Calculated properties

Crystal	Case	Method	Remark	Harmonic wavenumber (intensity-weighted mean) [cm-1]	Anharmonic wavenumber (Morse estimate) [cm-1]	Harmonic wavenumber with D in place of H [cm-1]
α-cristobalite SiO2(101) slab bearing 4.9 single silanols (≡Si-OH) per square nanometer of surface	band of the symmetric C-H stretch of CH3 bonded to O (3 modes per cell) at the reacting site before the step O-Hf(OMe)3* + H2O → O-Hf(OH)(OMe)2* + MeOH (earlier: Hf(OMe)4 monomer binds at O-H and loses OMe as MeOH), 1.6 nm² cell	r²SCAN+rVV10	such values missed their lab check in r2SCAN+rVV10	2987	2855	2138